{"compound": "CrRhNi2", "space_group": "F222, orthorhombic", "method": "MACE-MPA-0 (machine-learned potential)", "arithmetic mean of the Voigt and Reuss shear moduli [GPa]": 113.0, "VRH-averaged elastic modulus E [GPa]": 287.4, "Poisson's ratio (Hill)": 0.272, "speed of sound (longitudinal, polycrystalline) [km/s]": 6.201, "S-wave velocity of the polycrystalline material [km/s]": 3.471, "Debye temperature from elastic constants [K]": 501.7}
{"compound": "Au4Ag4Si", "space_group": "I4/mmm, tetragonal", "method": "MACE-MPA-0 (machine-learned potential)", "remark": "doubtful: it relaxed to a cell whose proportions differ from the given one's by over 8%", "arithmetic mean of the Voigt and Reuss shear moduli [GPa]": 15.32, "VRH-averaged elastic modulus E [GPa]": 43.77, "single-crystal elastic constant C11 [GPa]": 115.7, "single-crystal elastic constant C12 [GPa]": 87.70, "single-crystal elastic constant C13 [GPa]": 100.1, "single-crystal elastic constant C33 [GPa]": 107.5}
{"compound": "TiNi3Si2", "space_group": "C2/m, monoclinic", "method": "PET-OMat-S (machine-learned potential)", "arithmetic mean of the Voigt and Reuss shear moduli [GPa]": 66.21, "VRH-averaged elastic modulus E [GPa]": 176.1, "Poisson's ratio (Hill)": 0.330, "speed of sound (longitudinal, polycrystalline) [km/s]": 6.494, "S-wave velocity of the polycrystalline material [km/s]": 3.273, "Debye temperature from elastic constants [K]": 470.3}
{"compound": "ZrCo3Ge4", "space_group": "Pm, monoclinic", "method": "MACE-MPA-0 (machine-learned potential)", "arithmetic mean of the Voigt and Reuss shear moduli [GPa]": 44.35, "VRH-averaged elastic modulus E [GPa]": 118.0, "Poisson's ratio (Hill)": 0.330, "speed of sound (longitudinal, polycrystalline) [km/s]": 4.722, "S-wave velocity of the polycrystalline material [km/s]": 2.379, "Debye temperature from elastic constants [K]": 323.5}
{"compound": "Ta3HfO8", "space_group": "I4/mmm", "method": "SevenNet-l3i5 (machine-learned potential)", "remark": "doubtful: the cell's symmetry or starting geometry may have kept it from a lower structure", "arithmetic mean of the Voigt and Reuss shear moduli [GPa]": 33.71, "VRH-averaged elastic modulus E [GPa]": 96.79}
{"compound": "Ag6Pd", "space_group": "R-3", "method": "MACE-MPA-0 (machine-learned potential)", "arithmetic mean of the Voigt and Reuss shear moduli [GPa]": 30.52, "VRH-averaged elastic modulus E [GPa]": 82.43, "single-crystal elastic constant C11 [GPa]": 143.6, "single-crystal elastic constant C12 [GPa]": 71.38, "single-crystal elastic constant C13 [GPa]": 61.23, "single-crystal elastic constant C33 [GPa]": 151.5}
{"compound": "In4Al2PSb5", "space_group": "P3m1, trigonal", "method": "PET-OMAD-S (machine-learned potential)", "arithmetic mean of the Voigt and Reuss shear moduli [GPa]": 20.95, "VRH-averaged elastic modulus E [GPa]": 54.58, "single-crystal elastic constant C11 [GPa]": 72.81, "single-crystal elastic constant C12 [GPa]": 33.80, "single-crystal elastic constant C13 [GPa]": 27.36, "single-crystal elastic constant C33 [GPa]": 93.78}
{"compound": "SrCd3Ga2", "space_group": "P6/mmm, hexagonal", "system": "fixed SrAg3Ga2 cell", "method": "PET-OMat-S (machine-learned potential)", "arithmetic mean of the Voigt and Reuss shear moduli [GPa]": 23.50, "VRH-averaged elastic modulus E [GPa]": 63.96, "single-crystal elastic constant C11 [GPa]": 102.3, "single-crystal elastic constant C12 [GPa]": 51.19, "single-crystal elastic constant C13 [GPa]": 68.91, "single-crystal elastic constant C33 [GPa]": 115.4}